Simulation summary

Au-Ag-Sn compound Au2AgSn [R3m, rhombohedral], in the unit cell of Au2CuSn by r²SCAN → theoretical band gap 0.00 eV
Fe-Co-Ni compound FeCo2Ni [I-4m2, tetragonal], biaxially strained by -0.8% in the (001) plane by r²SCAN → density of states within about 0.2 eV of the Fermi level 0.704 states/eV per atom, mean Fermi velocity 4.064 10⁵ m/s, spin polarisation near the Fermi level -63.25 %, largest spin moment on one atom 2.940 μB, orbital moment of the most magnetic element 0.052 μB, energy relative to the unstrained cell 0.673 meV/atom
Fe3Al3Si (iron aluminum silicide) [R-3m, rhombohedral] by r²SCAN → density 5.285 g/cm³, mean distance to the nearest neighbour 2.402 Å, lattice constant a 7.820 Å, lattice constant c 4.923 Å, mean distance from the Fe site to its 8 nearest neighbours 2.417 Å
Zr5Se3S [Cm] by r²SCAN → density of states within about 0.2 eV of the Fermi level 0.625 states/eV per atom
Fe2Ni9Ge [P4/mmm] by PBEsol (remark: without LO-TO splitting) → highest zone-center phonon frequency 292 cm⁻¹
BaNb4O6 (barium niobium oxide) [P4/mmm, tetragonal] by HSE06 (remark: doubtful: it includes the strain energy of another functional's geometry) → formation energy -2.58 eV per atom
CaBiPO6 [P312] by r²SCAN → formation energy -1.96 eV per atom
La-Au compound La3Au2 [I4/mmm, tetragonal] by SevenNet-l3i5 (machine-learned potential) (remark: doubtful: it relaxed to a cell whose proportions differ from the given one's by over 8%) → lowest optical phonon at the zone centre (negative if imaginary) 22.43 cm⁻¹
Ir-Au-Cu compound Ir2AuCu21 [P2/m, monoclinic] by r²SCAN → density 11.02 g/cm³, mean distance to the nearest neighbour 2.513 Å, lattice constant a 4.419 Å, lattice constant b 10.32 Å, lattice constant c 6.335 Å, β of the conventional cell 92.19 °
RuPt2NiAl4 [Cmmm] by PET-OMat-S (machine-learned potential) → formation energy -0.84 eV per atom
Be2Si2BiAs3 [C2] by SevenNet-l3i5 (machine-learned potential) → volume 21.3 Å³ per atom
NbIrSi (niobium iridium silicide) [P-62m, hexagonal] by PBEsol → density of states within about 0.2 eV of the Fermi level 0.808 states/eV per atom